DFT results

r2SCAN with HSE06 band edges gives Zr2Cu on ZnSe(001) (remark: this method failed its lab check) a φBn of 0.71 eV and a φBp of 1.58 eV.